Task: estimate the one-shot HSE06 on r2SCAN+rVV10 orbitals and geometries result for an unsupported 6-cation-layer slab model of the rutile (P42/mnm) GeO2 (100) surface (2×2 in-plane cell, uptake of 3 H2O per face per 51 Å²) (remark: this method missed its lab check; sensitive to the arrangement of H; the k-mesh can miss a band edge).
Answer: ionisation energy (from the bulk band edge, mean of both faces) 7.67 eV

Q: What does r2SCAN+rVV10 give for an unsupported (001) thin film of β-phase (C2/m) Ga2O3 with a thickness of 5 cation layers (indexed with a = 12.2 Å, b = 3.0 Å, c = 5.8 Å, no adsorbates) (remark: not checked against measurements; the k-mesh can miss a band edge)?
A: The ionisation energy (face with the higher vacuum level) is 8.34 eV and the electron affinity (face with the higher vacuum level) is 6.61 eV.